compound & system & method & net charge of the reacting N atom from Bader analysis of the transition state [e] & net charge of the reacting C atom from Bader analysis of the transition state [e] \\
\hline
GaN (10$\bar{1}$0) (clean, 1 Sc in nearest like top-layer site not bonded to reaction site) & reaction Ga(CH3)3(g) → Ga(CH3)2* + CH3* (dissociative adsorption; Ga(CH3)2 goes to the N atom and CH3 to the Ga atom) at two bonded surface atoms (bare Ga and bare N), in-plane supercell area 1.32 nm² & r2SCAN+rVV10 & -1.66 & -0.54 \\